formula	symmetry	case	functional	remark	result	measured
Mg2SnO4 (magnesium orthostannate)	Pbam, orthorhombic	-	r²SCAN	-	hydrogenic donor binding energy 59.4 meV; effective donor Bohr radius a_D 12.1 Å; static relative permittivity ε_r screening a point charge 10.0	-
ScW2Mo	P4/nmm, tetragonal	-	r²SCAN	-	volume 17.6 Å³ per atom	-
ScHf5Pd16Si7	I4mm	-	r²SCAN	-	ΔE_f -0.82 eV atom⁻¹	-
In2W3Mo3Se3S3	P-6, hexagonal	no spin	r²SCAN+rVV10	-	ρ_calc 7.85 g cm⁻³; cohesive energy of the solid 5.14 eV atom⁻¹	-
Rb2K4Mg3Si3Te6Se6	P-421m, tetragonal	-	r²SCAN+rVV10	-	ρ_calc 4.00 g cm⁻³; energy relative to the most stable decomposition products 12 meV atom⁻¹; cohesive energy of the solid 3.39 eV atom⁻¹	-
Si35C37	P3m1, trigonal	-	HSE	-	calculated energy band gap 3.10 eV	-
tetragonal scheelite bismuth vanadate	I41/a, tetragonal	(101) surface plane	r²SCAN	-	ionisation energy 6.29 eV	-
Ta9S	Amm2	-	r²SCAN+D4	-	volume 17.5 Å³ per atom	-
UReB4	P-6m2	-	r²SCAN	-	magnetic moment 0.28 μB/atom	-
CuBe2GaS4	I-4, tetragonal	-	HSE	-	calculated E_g (direct) 3.36 eV; ρ_calc 3.54 g cm⁻³; energy relative to the most stable decomposition products 19 meV atom⁻¹	-
ScGeTe3	P21/m, monoclinic	-	r²SCAN+rVV10	-	shear modulus 10 GPa; Young's modulus 28 GPa	-
spinel MgV2O4	Fd-3m, cubic	-	r²SCAN	-	ρ_calc 4.27 g cm⁻³; energy relative to the most stable decomposition products -20 meV atom⁻¹; cohesive energy of the solid 5.97 eV atom⁻¹	density = 4.31 g/cm³ (magnesiocoulsonite, spinel, natural mineral)
Th4Ni3Ge	Pmm2	-	r²SCAN	-	ρ_calc 10.85 g cm⁻³; energy relative to the most stable decomposition products 54 meV atom⁻¹; cohesive energy of the solid 5.65 eV atom⁻¹; DOS(E_F) 0.77 per eV per atom	-
Hf3Nb2Sb3	P4/nmm, tetragonal	-	r²SCAN	-	ΔE_f -0.48 eV atom⁻¹	-
K2NiAs2	Cmcm, orthorhombic	-	r²SCAN	-	magnetic moment 0.00 μB/atom	-
Mn2Co3IrSi2	Pn-3m, cubic	single copper impurity atom	r²SCAN	-	solution energy of Cu 0.84 eV; enthalpy of solution of Cu at saturation 0.84 eV; ΔV per Cu atom 5.3 Å^3; solution enthalpy difference (at saturation minus from the element) 0.00 eV	-
ScNbN2	P63/mmc, hexagonal	-	r²SCAN	-	ρ_calc 6.38 g cm⁻³; energy relative to the most stable decomposition products -107 meV atom⁻¹; cohesive energy of the solid 6.88 eV atom⁻¹	-
In4AsP3	Pmn21, orthorhombic	(010) surface plane	r²SCAN+rVV10	-	surface formation energy 0.70 J/m²	-
FeNi11Al4	I4/mmm, tetragonal	double counting: fixed, kelvin: 600	r²SCAN+DMFT at 600 K with a fixed double counting, paramagnetic	-	charge gap of the paramagnetic DMFT solution 0.0 eV	-
wurtzite aluminum antimonide	-	-	r²SCAN	-	ρ_calc 4.19 g cm⁻³; energy relative to the most stable decomposition products 8 meV atom⁻¹; cohesive energy of the solid 3.33 eV atom⁻¹	AlSb (F-43m): density = 4218 kg/m³ (298 K), cohesive energy = 160 kcal/mol
Fe3ZnC	R-3m, rhombohedral	(0001) surface plane	r²SCAN	-	work function Φ 5.00 eV	-
Al4SiC4	P63mc	-	HSE06 with spin-orbit coupling	-	HSE06 direct–fundamental gap difference including SOC 1.18 eV; HSE06 band gap reduction due to spin-orbit coupling 0.01 eV	-
Gd7Rh17	P-43m, cubic	-	r²SCAN	-	shear modulus 63 GPa; Young's modulus 166 GPa	-
CsTa14Si14N35	P-6, hexagonal	-	r²SCAN	the magnetic order is undecided	max. atomic moment 0.08 Bohr magnetons; μ_0M_s 0.05 T; Fermi-level spin polarization magnitude 64 %	-